First-principles data

## cesium silver fluoride Cs₃AgF₄ [Immm], (100) surface, 4.0 Å film
r2SCAN+rVV10 results
surface energy per unit area: 0.28 J m-2